{"formula": "the aqueous cleavage of the Ga-N bond of Ga(OH)F(H2O)-NHGa(OH)2(H2O) (a cluster model of GaN) by HCl", "case": "3 further explicit waters, etchant at 1 mol/L, its parts already together, a path on which the metal first binds the new group", "xc": "ωB97M-V/SMD//B3LYP-D4", "remark": "this method missed its lab check; includes the metal's uptake of water; the metal may hold too few waters; forms with a further bridge, which can be much lower, were left out", "reactant complex (RC) electronic energy relative to infinitely separated reactants [kJ/mol]": -118.0, "electronic energy of the Ga–Cl bond-forming first transition state with respect to the separated reactants [kJ/mol]": -88.0, "relative electronic energy of the intermediate with the bond uncleaved and a new ligand other than water at the metal center (separated reactants = 0) [kJ/mol]": -116.2, "electronic energy of the second transition state (Ga–N bond breaking) with respect to the isolated reactants [kJ/mol]": -54.1, "electronic energy of the product complex relative to the isolated reactants [kJ/mol]": -130.5}
{"formula": "the aqueous cleavage of the Si-C bond of SiF3-C2H5 (a cluster model of a low-k film, as made or after a plasma) by water", "case": "3 further explicit waters, in pure water, associative path", "xc": "ωB97M-V/SMD//B3LYP-D4", "remark": "this method missed its lab check", "electronic part (gas phase) of the Gibbs activation barrier at 25 °C [kJ/mol]": 164.5, "implicit solvation term in ΔG‡ (25 °C) [kJ/mol]": -59.9, "ΔZPE‡ at 25 °C [kJ/mol]": -2.4, "thermal enthalpy contribution to the Gibbs free energy of activation at 25 °C [kJ/mol]": -1.9, "entropic contribution (−TΔS‡) to the Gibbs free energy of activation at 25 °C [kJ/mol]": 48.0}
{"formula": "bare Pt(111) surface", "case": "surface Pt atom (bonded to 9 Pt, and to Cl and Hf of the adsorbate; 0.1 Å above the adsorbate-free surface's top heavy atom) beside intact adsorbed HfCl4, adsorbed at a surface density of 0.94 × 10¹⁴ per cm²", "xc": "r2SCAN on r2SCAN+rVV10 geometries", "ground-state QTAIM charge of Pt [e]": -0.06, "Q_Bader of Pt (final state, incl. core-hole charge) [e]": 0.01}
{"formula": "SiHCl3* dissociating to SiHCl2* + Cl* on Ni/Si-terminated NiSi(111) at 0.6 iPr-dad/nm²", "case": "1.54 nm² cell, iPr-dad: 1,4-diisopropyl-1,4-diazabutadiene", "xc": "rev-vdW-DF2", "remark": "this method missed its lab check on clean surfaces' barriers; the path may rise further; only an estimate, as no saddle converged", "activation barrier relative to the adsorbed reactant [eV]": 0.28, "transition-state energy relative to the separately adsorbed products [eV]": 1.79}
{"formula": "cubic TaC", "sg": "#225", "case": "freestanding (100) thin film (t = 1.34 nm), 6-layer slab", "xc": "r2SCAN", "remark": "not checked against measurements", "formation energy per atom relative to the parent bulk crystal at 0 K [eV per atom]": 0.163, "excess energy per unit nominal surface area at 0 K [J/m2]": 1.57}
{"formula": "zinc-blende SiGe", "sg": "F-43m", "case": "Ni on Si's site, an ordered alloy, charge -1, spin 1/2, about Cs symmetry, nucleus: Ge with 1 Ni at 2.35 Å and 3 Si at 2.39 to 2.44 Å, 2.35 Å from the atom with the most spin, mean of 2 alike", "xc": "HSE06", "remark": "not the lowest state that a search found; not HSE06's ground state", "site spin magnetisation (Voronoi-cell integration) [electrons]": 0.038, "l = 0 projected spin population in the atom's PAW sphere [electrons]": 0.011, "p contribution to the site's PAW-sphere spin magnetisation [electrons]": 0.004, "d-orbital spin population in the atom's PAW sphere [electrons]": -0.001}
{"formula": "amorphous gallium-zinc oxide (1:5 Ga:Zn)", "case": "Zn atom (bonded to 4 O; 2.52 Å from the defect) at an O vacancy holding two H (charge +2; as one H on metal and a hydroxyl; the missing O was bonded to 1 Ga and 3 Zn; nearest metals Ga at 1.8 Å, Zn at 1.9 Å, Zn at 2.5 Å, Ga at 3.2 Å and Zn at 3.2 Å)", "xc": "r2SCAN", "remark": "such values missed their lab check; a learned potential made the glass", "⁶⁷Zn quadrupolar coupling constant C_Q [MHz]": 27.9, "quadrupolar asymmetry": 0.82}
{"formula": "bare TiO2-terminated tetragonal SrTiO3(001)", "case": "etch step *TiCl + HCl(g) → *TiCl-Cl + H (on 1 O) (HCl splitting its H-Cl bond; once the site has reacted with 1 HCl), 1.21 nm^2 surface supercell", "xc": "r2SCAN+rVV10", "remark": "not checked against measurements; other bonds change too; the product isn't quite the equation's", "reaction energy from the separated reactants to the product [eV]": -1.68}
{"formula": "Si–O bond scission in Si(OSiH3)(OH)2-OSiH3, a molecular model of SiO2, via acidic hydrolysis with H3O⁺ in water", "case": "explicit solvation by 2 further H2O, 1 mol dm⁻³ etchant, by an associative mechanism", "xc": "r2SCAN-D4/SMD//B3LYP-D4", "remark": "this method missed its lab check; the change with temperature is unreliable; probably too high, as the hydronium must stay beside the bond", "log10 of the Eyring rate constant per bond (s⁻¹) at 80 °C and 1 M etchant": -1.2, "log10 of the Eyring rate constant per bond (s⁻¹) at 160 °C and 1 M etchant": -0.3}
{"formula": "hydroxylated wurtzite ZnO(0001), with 5.6 bridging OH per nm²", "case": "ordered monolayer of the aminosilane C16H37NSi (O-H* + R-SiMe2(NMe2) → O-SiMe2R* + HNMe2, R = dodecyl)", "xc": "r2SCAN+rVV10 on rev-vdW-DF2 geometries", "remark": "not checked against measurements; the polar slab has an unscreened field; a small difference, which magnifies errors", "reaction energy per additional molecule as coverage goes from 2.22 to 2.77 nm⁻² (negative if favourable) [eV]": -1.9}
{"formula": "the gas-phase protolysis Ga(CH3)I2 + HI → GaI3 + CH4", "xc": "ωB97M-V//ωB97X-D3(BJ)", "enthalpy change of the reaction at 298 K [kJ/mol]": -117.7, "reaction free energy ΔG at 100 °C and 1 bar [kJ/mol]": -106.2, "reaction free energy ΔG at 200 °C and 1 bar [kJ/mol]": -102.8, "reaction free energy ΔG at 300 °C and 1 bar [kJ/mol]": -99.3, "reaction free energy ΔG at 400 °C and 1 bar [kJ/mol]": -95.6}
{"formula": "step NiCl2* + H* → NiCl* + HCl* on Si-terminated NiSi2(111) at a pre-existing H coverage of 7.8 per nm²", "case": "cell cross-section 1.15 nm^2", "xc": "optB88-vdW//rev-vdW-DF2", "remark": "this method puts whole depositions too far uphill; the layer rearranges into a higher form than its reference, and a lower one may exist; it may split as it lands; an adsorbed state may be short-lived", "reaction energy relative to isolated adsorbed species, without coadsorbate interactions [eV]": 0.20}